First-principles data

HSE06 run on KLiBeF4 [P63] finished: calculated energy gap = 9.21 eV
HSE06 run on MgFe₂PaO₆ [#146] finished: calculated energy gap = 1.84 eV
HSE06 run on LiMgInF₆ [#102] finished: calculated energy gap = 7.63 eV
HSE06 run on GdSI [#59] finished: calculated energy gap = 3.54 eV
HSE06 run on Rb₂SiTe₂S [#2] finished: calculated energy gap = 2.73 eV
r2SCAN run on Na3NpO4(OH)2·2H2O [P21/c] finished: calculated energy gap = 1.72 eV
HSE06 run on Na(H₂SO₄)₃(HSO₄) [#1] finished: calculated energy gap = 7.96 eV
HSE06 run on MgZnTe₂ [#31] finished: calculated energy gap = 2.69 eV
HSE06 run on Na₂CaP₂S₆·8H₂O [#15] finished: calculated energy gap = 4.48 eV
HSE06 run on Na4BiSc3S8 [R-3m] finished: calculated energy gap = 2.61 eV
HSE06 run on YMnCrO₆ [#163] finished: calculated energy gap = 1.85 eV
r2SCAN+rVV10 run on SrAuScTe₃ [#62] finished: calculated energy gap = 0.58 eV
HSE06 run on LaPaN2Se [I4mm] finished: calculated energy gap = 2.49 eV
r2SCAN run on Fr2CaH4 [I4/mmm] finished: calculated energy gap = 3.13 eV
HSE06 run on KCaPuCl₆ [#163] finished: calculated energy gap = 3.68 eV
r2SCAN run on LiTe₂F₉ [#2] finished: calculated energy gap = 5.01 eV
HSE06 run on Ca₂AlNbO₆ [#14] finished: calculated energy gap = 5.10 eV
HSE06 run on KCuTe [#187] finished: calculated energy gap = 1.62 eV
GW (G0W0 from r2SCAN) run on AgMn(PO4)2 [C2/m] finished: calculated energy gap = 1.69 eV
HSE06 run on NaLa₂SbO₆ [#148] finished: calculated energy gap = 5.78 eV
HSE06 run on CoNi2Ir3 [C2/m] finished: calculated energy gap = 0.00 eV
r2SCAN run on Ti2Nb2Ni2C [I-4m2] finished: calculated energy gap = 0.00 eV
r2SCAN run on LaPd₂Al [#166] finished: calculated energy gap = 0.00 eV
r2SCAN run on Y5RhPd2 [Pbam] finished: calculated energy gap = 0.00 eV
HSE06 run on Cs₄EuMg₃F₁₂ [#166] finished: calculated energy gap = 3.10 eV
r2SCAN run on Ta₃Mn₃C [#109] finished: calculated energy gap = 0.00 eV
r2SCAN run on Ti₃NiAl₃Si₂ [#189] finished: calculated energy gap = 0.00 eV
HSE06 run on Ba₂Zn₂Sb₃ [#12] finished: calculated energy gap = 0.27 eV
HSE06 run on Cs3TiF8 [Cmcm] finished: calculated energy gap = 4.41 eV
r2SCAN+rVV10 run on CH₃NH₃SnBr₃ [#6] finished: calculated energy gap = 0.99 eV
r2SCAN run on Pt₁₂InSb₃ [#42] finished: calculated energy gap = 0.00 eV
HSE06 run on AgVS₂ [#12] finished: calculated energy gap = 0.90 eV